Simulation summary

amorphous ternary oxide containing gallium and zinc in a mole ratio of 1 to 2, Zn atom (with a share of the trapped electrons; neighbours O at 2.03 and 2.05 Å; nearest metal Zn at 2.64 Å; 2.63 Å from the defect) at interstitial H (charge -1; as a hydroxyl; nearest metals Zn at 2.4 Å, Zn at 2.6 Å, Zn at 2.6 Å, Zn at 2.6 Å and Zn at 2.7 Å) / DFT (r2SCAN) (remark: such values missed their lab check; a learned potential made the glass; metals trap two of the electrons, and in HSE06 such forms are almost never as stable as charge +1; includes a lasting rearrangement of the glass) / QCC C_Q for Zn-67: 35.0 MHz / EFG tensor asymmetry: 0.43
amorphous ternary oxide containing gallium and zinc in a mole ratio of 1 to 5, Zn atom (bonded to 3 O; 2.99 Å from the defect) at an O vacancy with one H 2.8 Å away (charge -1; as H on metal; the missing O was bonded to 1 Ga and 2 Zn; the metals nearest to the vacant site are Zn at 1.5 Å, Ga at 1.6 Å, Zn at 1.9 Å, Zn at 3.2 Å and Zn at 3.5 Å) / HSE06 on r2SCAN geometries (remark: such values missed their lab check; a learned potential made the glass; metals trap two of the electrons, and in HSE06 such forms are almost never as stable as charge +1) / QCC C_Q for Zn-67: 57.5 MHz
amorphous phase of In-Ga-Zn-O with 2:1:3 cation stoichiometry, Zn atom (bonded to 4 O; 3.90 Å from the defect) at interstitial H (charge -1; as H on metal; nearest metals Ga at 1.6 Å, In at 1.9 Å, Zn at 2.7 Å, Zn at 3.0 Å and Ga at 3.2 Å) / LAK on r2SCAN geometries (remark: such values missed their lab check; a learned potential made the glass; usually not the lowest form at this charge) / QCC C_Q for Zn-67: -20.2 MHz
amorphous In-Zn oxide (In:Zn = 1:2), Zn atom (bonded to 4 O at 1.91 to 2.03 Å), defect-free, quenched sample 5 / DFT (r2SCAN) (remark: such values missed their lab check; a learned potential made the glass) / QCC C_Q for Zn-67: -18.6 MHz / EFG tensor asymmetry: 0.56
amorphous phase of In-Ga-Zn-O with 1:3:6 cation stoichiometry, Zn atom (bonded to 4 O; 3.75 Å from the defect) at an O vacancy (charge 0; the missing O was bonded to 2 Ga and 2 Zn; nearest metals Ga at 1.5 Å, Zn at 1.6 Å, Zn at 2.3 Å, Ga at 2.7 Å and Ga at 3.5 Å) / HSE06 on r2SCAN geometries (remark: such values missed their lab check; a learned potential made the glass; the sign means little, as η is near 1) / QCC C_Q for Zn-67: 20.8 MHz
amorphous phase of In-Ga-Zn-O with 1:1:2 cation stoichiometry, Zn atom (bonded to 4 O; 3.44 Å from the defect) at an O vacancy holding one H (charge -1; as H on metal; the missing O was bonded to 1 In, 1 Ga and 2 Zn; nearest metals In at 2.0 Å, Zn at 2.0 Å, Zn at 2.1 Å, Ga at 2.2 Å and Zn at 3.4 Å) / HSE06 on r2SCAN geometries (remark: such values missed their lab check; a learned potential made the glass; metals trap two of the electrons, and in HSE06 such forms are almost never as stable as charge +1) / QCC C_Q for Zn-67: -22.1 MHz
amorphous ternary oxide containing indium and zinc in a mole ratio of 1 to 5, Zn atom (bonded to 4 O at 1.92 to 2.00 Å) (the higher in coupling of 2 such), pristine structure from quench run 5 / HSE06 on r2SCAN geometries (remark: such values missed their lab check; a learned potential made the glass) / QCC C_Q for Zn-67: 12.6 MHz
amorphous Ga-Zn oxide (Ga:Zn = 1:1), Zn atom (bonded to 4 O at 1.94 to 2.08 Å), defect-free, quenched sample 3 / HSE06 on r2SCAN geometries (remark: such values missed their lab check; a learned potential made the glass) / QCC C_Q for Zn-67: 13.4 MHz